First-principles data

Calculations on a •N≡Ga3 center near the interface of Al2SiO5 on GaN(0001) (Al2SiO5 on N-face GaN(000-1), 1.2 Å into GaN from interface 2, Fermi energy at the GaN valence band edge, with respect to H2 molecules) with HISS (remark: one site in one model; not checked against measurements) yield a formation energy from the H-passivated site (charge 0) of 2.61 eV and a formation energy from the H-passivated site (charge -1) of 4.43 eV. With LDA, we obtain for zinc blende AlN with Zr on 18.8% of the cation sites and compensating vacancies on 6.25% of the cation sites (stress-free, one quasi-random Al36Zr9N48 cell) (remark: not checked against measurements) an energy relative to the wurtzite phase of 105.4 meV per formula unit. Calculations on the gas-phase reaction GeMe3(NEtMe) → GeHMe3 + MeN=CHMe with CCSD(T)//PBE0-D3(BJ) (remark: not checked against measurements) yield a reaction enthalpy at 298 K of 84.0 kJ/mol. Calculations on wurtzite AlN with Ca on 16.7% of the cation sites and Ge on 16.7% of the cation sites (stress-free, one quasi-random Al32Ca8Ge8N48 cell) with LDA (remark: the same calculation in r2SCAN+rVV10 missed its lab check) yield an electromechanical coupling kt² of 6.0 %. With PBEsol on r2SCAN+rVV10 geometries, we obtain for a rutile cell of 8 TiO2 formula units with 2 Ti replaced with Ga and 1 O atom removed ((110) layer lattice-matched by strain to IrO2, lowest in energy of the arrangements tried, space group P1, parent rutile cell axes with a ≤ b) (remark: not checked against measurements; for one orientation of the dopants) a mean Born effective charge of O along a of -2.66 e, a mean Born effective charge of O along b of -2.80 e and a mean Born effective charge of O along c of -3.09 e. With r2SCAN, we obtain for an O atom (bonded to 2 In and 1 Ga; 3.68 Å from the defect) at an O vacancy (charge +2; the missing O was bonded to 1 In, 1 Ga and 1 Zn; nearest metals In at 2.6 Å, Zn at 2.9 Å and Zn at 3.4 Å) in amorphous InGaZnO4 of low density (5.24 g/cm³) (remark: such values missed their lab check; a learned potential made the glass; includes a lasting rearrangement of the glass) a quadrupole coupling C_Q of ¹⁷O of 4.69 MHz and a field-gradient asymmetry η of 0.54. With r2SCAN+rVV10, we obtain for a surface Ru atom (bonded to 9 Ru, and to C and Ga of the adsorbate; 0.1 Å above the adsorbate-free surface's top heavy atom; one of 3 alike) beside intact adsorbed GaMe3 on pristine Ru(0001) (surface coverage 0.99 nm⁻²) (remark: at best metastable, as a reacted form is lower) a shortest bond length Ru-Ru of 2.61 Å, a longest bond length Ru-Ru of 2.83 Å, a bond length Ru-C (to the adsorbate) of 2.56 Å and a bond length Ru-Ga (to the adsorbate) of 2.58 Å. Calculations on the dissociation of [VOF2(OH)(H2O)2] into [VO2F2]⁻, H⁺ and 2 H2O in water with ωB97M-V/C-PCM//B3LYP-D4 with no outer waters and a literature proton hydration energy (remark: the same calculation in ωB97M-V/SMD missed its lab check) yield a pKa at 25 °C of -5.4.